## NaRuO₃ (#62)
r²SCAN+rVV10 results
theoretical density: 5.43 g/cm^3
E_compound − E_competing phases: 7 meV/atom
atomisation energy per atom: 4.69 eV/atom

## Cs₃Co₂Fe₂O₈ (#3)
r²SCAN+U results
formation enthalpy: -1.51 eV/atom

## TiFeAlC (#129)
r²SCAN results
magnetic moment per atom: 0.00 Bohr magnetons per atom

## KCoF₄ (#15)
r²SCAN+U results
V/N: 13.8 Å³ per atom

## Pd₆Ga₂Ge (#189)
GGA-PBE results
formation enthalpy: -0.57 eV/atom

## TiTaIr₆B (#129)
r²SCAN results
formation enthalpy: -0.68 eV/atom

## Ni₃Be₅Si (#156)
GGA-PBE results
V/N: 9.2 Å³ per atom

## Sc₃Zr₂Ga₃ (#193)
r²SCAN results
calculated bandgap energy: 0.00 eV